Calculated properties

the study of doping limits (r²SCAN, against HSE06's band edges) gives rhombohedral ErBiO3 in R3c a p-type doping limit above the valence-band top of 1.27 eV.
r2SCAN meta-GGA gives triclinic Co13Cu2 in P-1 an energy of formation of 0.1 eV per atom.
r2SCAN meta-GGA predicts that NdPd3Si2 in C2/m has an energy of formation of -0.9 eV per atom.
r2SCAN meta-GGA gives an interstitial aluminum atom (Al_i) in hexagonal GaZr4N3 in P63/mmc (remark: with one Ga atom pushed out of its site, with the framework broken) a binding energy of one added Al atom of -0.22 eV.
DFT (PBEsol) predicts that tetragonal CaNi2Ge2 in I4/mmm has a resistivity at 300 K of a square wire 8 nm wide of 24.5 μΩ cm.
r²SCAN+rVV10 gives the (110) surface of half-Heusler LiMgSb in F-43m an ionization potential of 4.6 eV.
r2SCAN meta-GGA predicts that CaLaCo4As4 in P4/mmm has a shear modulus of 53 GPa and a Young's modulus of 134 GPa.
G₀W₀@r²SCAN, before the exciton predicts that tetragonal In2GeTe in I-42d has a calculated band gap by G0W0, before the exciton of 0.44 eV.
r²SCANh predicts that cubic Sr16SnGe15O48 in Fm-3m has an energy of formation of -2.4 eV per atom.
r2SCAN meta-GGA gives rhombohedral Zr8O2N3 (01-12) in R-3m (remark: on the Zr2N side of (01−12), next to Zr) a barrier to splitting adsorbed H2 in r2SCAN of 0.12 eV, a transition-state energy for splitting H2 in r2SCAN of -0.09 eV and an energy of H2's fragments side by side in r2SCAN of -1.74 eV.
r²SCAN+rVV10 gives the (112) surface of NdSe2 in P21/c a surface energy of 0.8 J/m².
DFT (PBEsol) predicts that Ti2GeSi in P21/m has a shear modulus of 92 GPa and a Young's modulus of 229 GPa.